DFT results

Crystal, Case, Theory, Remark, Length of the Cl–Si bond [Å], r(Cl_ads–Pd_surf) [Å], Height above the topmost non-hydrogen atom of the adsorbate-free surface [Å]
bare Pd(111), "Cl atom (in Cl3Si; bonded to Si, and to Pd of the surface) of reacted SiHCl3 (split into Cl3Si (on Pd) and H (on Pd)), coverage 0.95 per nm²", r2SCAN+rVV10, other products may be lower, 2.23, 2.52, 2.5